First-principles data

[DFT (r2SCAN)] CdRuTe₄ (P2/m): mean atomic volume = 28.2 A^3/atom
[DFT (r2SCAN)] TaPd₅ (C2/m), (100) slab: electron work function = 4.52 eV
[r2SCAN, of the electrons alone, at long wavelengths] triclinic BiTaO₄: refractive index n = 2.368, refractive index anisotropy (Δn) = 0.110
[DFT (r2SCAN)] Hf₅Hg₃ (I4/mcm), (101) slab: γ_surf = 1.58 J/m²